Calculated properties

formula; symmetry; system; functional; remark; result; experiment
MnAs2O6; P-31m, trigonal; -; PBEsol; -; formation energy per atom -1.24 eV per atom; -
Mg3Cd4SeTe6; Cm; -1% biaxial strain in the (001) plane; PET-OMat-S (machine-learned potential); -; cell volume per atom 34.2 A^3/atom; -
Al2TaBiO8; P2, monoclinic; -; r2SCAN; -; average Bi-site bond length (6 nearest neighbors) 2.111 Å; -
CSi2O6; C2, monoclinic; -; vdW-DF-C09; -; lowest q = 0 optical phonon frequency ν_opt (minus sign if imaginary) 134.9 cm⁻¹; -
ordered Ba0.5Sr0.5Zr0.5Ti0.5O3; P4_2/m, tetragonal; -; rigid-ion Morse (force field); doubtful; "polycrystalline shear wave velocity 3.959 km/s; θD from elastic constants 552.4 K"; -
SnSc2Te4; I-4m2, tetragonal; -; r2SCAN; -; formation energy per atom -0.99 eV per atom; -
Sn6PbSi3; Cm, monoclinic; [100] axis strained uniaxially by -1.5%; PBEsol+D3(BJ); -; electronic density of states near the Fermi level (within about 0.2 eV) 0.043 states/eV per atom; -
AgZnAs; F-43m, cubic; -; PBEsol; -; "theoretical density 7.247 g cm⁻³; average nearest-neighbor distance ⟨dNN⟩ 2.643 Å; lattice parameter a 6.104 Å; average Ag-site bond length (4 nearest neighbors) 2.643 Å"; a = 5.912 Å (cubic fluorite-like)
WMo3S5Se3; Cm; +1.5% biaxial strain in the (100) plane; PBE+D3(BJ); -; "longest center-to-vertex distance in the S coordination polyhedron 2.428 Å; εzz (z normal to the (100) plane) -0.527 %"; -
GaAl; R-3m; -3% biaxial strain in the (0001) plane; PET-OMAD-S (machine-learned potential); without LO-TO splitting; top zone-centre optical mode 237 cm⁻¹; -
Te11Se; C2, monoclinic; -; PBEsol; -; "shortest Te–neighbor distance in the first coordination shell 2.699 Å; longest center-to-vertex distance in the Te coordination polyhedron 2.930 Å"; -
HfSeTe; -; sheet, +6% biaxial strain in its plane; r2SCAN; doubtful; electron affinity (EA) 4.51 eV; -
ordered ReS1.5Se0.5; P3m1, trigonal; -; rev-vdW-DF2; -; "theoretical density 8.390 g cm⁻³; average nearest-neighbor distance ⟨dNN⟩ 2.424 Å; lattice parameter a 3.181 Å; lattice constant c 12.37 Å; average Re-site bond length (6 nearest neighbors) 2.444 Å"; -
YSc2GaN4; C2/m; -; PET-MAD-S 1.6 (machine-learned potential); -; lowest q = 0 optical phonon frequency ν_opt (minus sign if imaginary) -96.27 cm⁻¹; -
Sr2BiNbO6; P4/mmm, tetragonal; -; AM05; -; electronic density of states near the Fermi level (within about 0.2 eV) 0.127 states/eV per atom; -
Al3P2As; P3m1, trigonal; [1-100]–[11-20] shear strain: +6.75%; LDA; -; "E_strained − E_unstrained 14.64 meV atom⁻¹; stress in shear 3.344 GPa"; -